a learned potential run on La2MgBe2Si4 [Cmmm, no. 65] finished: energy of the lowest competing structure found in a search relative to this crystal (both relaxed with a machine-learning potential, not DFT) = -105 meV per atom